Q: What does r2SCAN give for tetragonal TlInTe2?
A: The electronic permittivity is 11.22.

Task: estimate the PBEsol+U result for Sr2RhO3 (space group Immm, no. 71).
Answer: electronic permittivity 9.47, lowest optical vibration 116 cm⁻¹, highest vibration at Γ, with the longitudinal shift 759 cm⁻¹, lowest polar vibration 134 cm⁻¹ and total width of the hyperbolic ranges 341 cm⁻¹

Task: estimate the r²SCANh result for trirutile-type MgTa2O6.
Answer: electronic permittivity 4.45, lowest optical vibration at Γ 27 cm⁻¹ and highest vibration at Γ, with the longitudinal shift 906 cm⁻¹

Q: What does r²SCANh give for chalcopyrite ZnGeP2 (space group I-42d)?
A: The electronic permittivity is 9.77, the lowest optical vibration at Γ is 103 cm⁻¹ and the highest vibration at Γ, with the longitudinal shift is 411 cm⁻¹.
Experiment gives it an electronic permittivity of 10.07 (chalcopyrite).

Q: What does r²SCANh give for SrLa2Bi2Mg3O12 (space group P1, no. 1)?
A: The electronic permittivity is 4.08, the lowest optical vibration at Γ is 77 cm⁻¹ and the highest vibration at Γ, with the longitudinal shift is 690 cm⁻¹.

Task: estimate the r²SCAN+U result for LaCoTeO6 (space group P-31c, no. 163).
Answer: electronic permittivity 4.28, lowest optical vibration at Γ 83 cm⁻¹, highest vibration at Γ, with the longitudinal shift 731 cm⁻¹, lowest polar vibration 94 cm⁻¹ and static birefringence 0.208

Task: estimate the HSE06, on the structure from r²SCAN+U result for MgFeVMo3O14 (space group P21, no. 4).
Answer: electronic permittivity 3.52

Task: estimate the r2SCAN result for CsSb2S4 (space group P-1, no. 2).
Answer: electronic permittivity 6.93